Simulation summary

At the rev-vdW-DF2 level, V substituting for Ge in A15 Nb3Ge (Pm-3n) (1 in 8) shows a density of states within about 0.4 eV of the Fermi level of 1.008 states/eV per atom.
According to HSE06, Ni$_7$Pd (P4/mmm, no. 123) (remark: doubtful: the cell isn't fully relaxed) has a density of states within about 0.4 eV of the Fermi level of 0.514 states/eV per atom, a spin polarisation near the Fermi level of -54.85 % and a largest spin moment on one atom of 1.061 μB.
According to r2SCAN+D3(BJ), a Se$_{\mathrm{S}}$ center (site 3 of 7) in S$_7$TaTeW$_3$ (P3m1, no. 156) (1 in 28) has a density of states within about 0.4 eV of the Fermi level of 0.204 states/eV per atom.
According to BEEF-vdW, CoMg$_2$RhSb$_2$ (C2/c, no. 15) has a density of states within about 0.4 eV of the Fermi level of 0.535 states/eV per atom, a spin polarisation near the Fermi level of 0.89 % and a largest spin moment on one atom of 0.877 μB.